tetragonal Ge2 Hf2 Ni1 P1 S1 in P4/nmm; r2SCAN; shear elastic modulus: 94 GPa; elastic modulus (E): 232 GPa
trigonal Ge3 O1 Si1 in P3; r2SCAN; shear elastic modulus: 52 GPa; elastic modulus (E): 124 GPa
tetragonal Al2 Nb1 Zn1 in P4/mmm; r2SCAN; shear elastic modulus: 87 GPa; elastic modulus (E): 215 GPa
triclinic Al4 Cr1 Ga2 O24 Si1 V4 in P1; r2SCAN; shear elastic modulus: 59 GPa; elastic modulus (E): 150 GPa
monoclinic Be1 Ga2 O4 in Cc; r2SCAN; shear elastic modulus: 64 GPa; elastic modulus (E): 167 GPa
Th3UC4 in Cmmm; PBEsol; shear elastic modulus: 74 GPa; elastic modulus (E): 190 GPa
cubic Co1 Ni3 Si8 in Pm-3m; r2SCAN; shear elastic modulus: 86 GPa; elastic modulus (E): 222 GPa
tetragonal Al2 Bi2 K1 Ru6 Ti6 in P-4m2; r2SCAN; shear elastic modulus: 55 GPa; elastic modulus (E): 135 GPa
trigonal Ge1 O6 Sr1 Te1 in P312; r2SCAN; shear elastic modulus: 56 GPa; elastic modulus (E): 144 GPa
orthorhombic Ga3 Ni4 Y2 in Cmce; r2SCAN; shear elastic modulus: 43 GPa; elastic modulus (E): 115 GPa
monoclinic Fe1 Pd4 in C2/m; r2SCAN; shear elastic modulus: 58 GPa; elastic modulus (E): 157 GPa
tetragonal copper aluminate in P4122; r²SCAN+U; shear elastic modulus: 91.7 GPa; elastic modulus (E): 241 GPa
cubic B1 H4 In1 in F-43m; r²SCAN+rVV10; shear elastic modulus: 7 GPa; elastic modulus (E): 18 GPa
rhombohedral Ba4 H6 Lu3 Na1 O6 in R-3; r2SCAN; shear elastic modulus: 39 GPa; elastic modulus (E): 98 GPa
tetragonal Be1 O7 Si2 Sn2 in P-421m; r2SCAN; shear elastic modulus: 49 GPa; elastic modulus (E): 123 GPa
Mg3Hg2Be5F20 in Fddd; r2SCAN; shear elastic modulus: 32 GPa; elastic modulus (E): 86 GPa
monoclinic Cs6 Sb3 Y1 in P21/m; r²SCAN+rVV10; shear elastic modulus: 5 GPa; elastic modulus (E): 14 GPa
monoclinic C6 Sn2 Ta9 in Cm, no spin; r2SCAN; shear elastic modulus: 123 GPa; elastic modulus (E): 308 GPa
triclinic Nb3 O22 S4 V1 in P1; r²SCAN+rVV10; shear elastic modulus: 32 GPa; elastic modulus (E): 76 GPa
tetragonal Al15 As4 Li11 Mg6 S20 Se8 in P-42m; r2SCAN; shear elastic modulus: 24 GPa; elastic modulus (E): 62 GPa
hexagonal Cu1 Pt1 in P-6m2; PBEsol; shear elastic modulus: 83 GPa; elastic modulus (E): 222 GPa
ZnSc3GaAl2O10 in C2/c; r2SCAN; shear elastic modulus: 82 GPa; elastic modulus (E): 212 GPa
K2Y4Sn2S11 in P4/ncc; r²SCAN+rVV10; shear elastic modulus: 21 GPa; elastic modulus (E): 54 GPa
tetragonal O10 Pb3 Ru3 in I-4m2; r2SCAN; shear elastic modulus: 86 GPa; elastic modulus (E): 217 GPa